2H-MoSe2 (P63/mmc), Gd on Mo's site by r2SCAN+rVV10 (remark: the spin is unsure) → number of unpaired spins in the -2 charge state (4f electrons not counted) 1, number of unpaired spins in the -3 charge state (4f electrons not counted) 0.0